Calculated properties

At the ωB97M-V//ωB97X-D3(BJ) level, the gas-phase dissociative electron attachment e⁻ + GaMe2(OSiMe3) → GaMe2⁻ + OSiMe3 (remark: not checked against measurements) shows a 0 K thermochemical threshold energy of 3.85 eV.

According to r²SCAN-D4//ωB97X-D3(BJ), the gas-phase dissociative electron attachment e⁻ + Htriaz → triaz⁻ + H (parent molecule: 1,3-diisopropyltriazene, triaz: the neutral radical of the 1,3-diisopropyltriazenido ligand) (remark: not checked against measurements) has a 0 K thermochemical threshold energy of 1.91 eV.

At the ωB97M-V//ωB97X-D3(BJ) level, the gas-phase dissociative electron attachment e⁻ + WOCl4 → WOCl3⁻ + Cl (remark: not checked against measurements) shows a 0 K thermochemical threshold energy of 0.23 eV.

At the CCSD(T)//ωB97X-D3(BJ) level, the gas-phase dissociative electron attachment e⁻ + SbH2I → SbHI + H⁻ (remark: not checked against measurements) shows a 0 K thermochemical threshold energy of 1.94 eV.

At the r²SCAN-D4//ωB97X-D3(BJ) level, the gas-phase dissociative ionization e⁻ + GaCl(OiPr) → GaCl⁺ + OiPr + 2 e⁻ (remark: not checked against measurements) shows a 0 K thermochemical threshold energy of 11.45 eV.

At the PBE0-D3(BJ)//ωB97X-D3(BJ) level, the gas-phase dissociative ionization e⁻ + BBrI → BI + Br⁺ + 2 e⁻ (remark: not checked against measurements) shows a 0 K thermochemical threshold energy of 15.00 eV.

At the B2GP-PLYP-D3(BJ)//ωB97X-D3(BJ) level, the gas-phase ion-pair formation e⁻ + BH2(SiMe3) → BH(SiMe3)⁺ + H⁻ + e⁻ (remark: not checked against measurements) shows a 0 K thermochemical threshold energy of 10.54 eV.

According to PBE0-D3(BJ)//ωB97X-D3(BJ), dissociative electron ionisation of an isolated IrF₂(OH) molecule into IrF₂⁺, neutral OH and 2 outgoing electrons (remark: not checked against measurements) has a 0 K thermochemical threshold energy of 13.05 eV.

According to r²SCAN-D4//ωB97X-D3(BJ), the gas-phase dissociative electron attachment e⁻ + GeBr2 → GeBr⁻ + Br (remark: not checked against measurements) has a 0 K thermochemical threshold energy of 2.04 eV.

At the ωB97M-V//ωB97X-D3(BJ) level, CCl₂⁺ formation from an isolated C₂Cl₄ molecule (e⁻ + C₂Cl₄ → CCl₂ + CCl₂⁺ + 2e⁻) (parent molecule: tetrachloroethylene) shows a 0 K thermochemical threshold energy of 14.00 eV.

At the r²SCAN-D4//ωB97X-D3(BJ) level, the gas-phase ion-pair formation e⁻ + TaCl2(OMe) → TaCl2⁻ + OCH3⁺ (rearranged) + e⁻ (remark: not checked against measurements; a ground state's spin is unsure) shows a 0 K thermochemical threshold energy of 11.16 eV.

According to r²SCAN-D4//ωB97X-D3(BJ), the gas-phase ion-pair formation e⁻ + Hf(OMe)4(NCMe) → Hf(OMe)4⁻ + MeCN⁺ + e⁻ (NCMe: acetonitrile) (remark: not checked against measurements) has a 0 K thermochemical threshold energy of 12.61 eV.

According to B2GP-PLYP-D3(BJ)//ωB97X-D3(BJ), the gas-phase dissociative electron attachment e⁻ + Hf(OMe)2 → Hf(OMe) + OCH3⁻ (remark: not checked against measurements) has a 0 K thermochemical threshold energy of 3.80 eV.

At the r²SCAN-D4//ωB97X-D3(BJ) level, the gas-phase dissociative ionization e⁻ + WOF4(OMe2) → WOF4 + Me2O⁺ + 2 e⁻ (remark: not checked against measurements) shows a 0 K thermochemical threshold energy of 10.34 eV.

According to PBE0-D3(BJ)//ωB97X-D3(BJ), the gas-phase ion-pair formation e⁻ + ZnEt(nBu) → ZnEt⁻ + nBu⁺ (rearranged) + e⁻ (remark: not checked against measurements) has a 0 K thermochemical threshold energy of 9.06 eV.

According to CCSD(T)//ωB97X-D3(BJ), the gas-phase ion-pair formation e⁻ + SnFI3 → SnI3⁺ + F⁻ + e⁻ (remark: not checked against measurements) has a 0 K thermochemical threshold energy of 8.83 eV.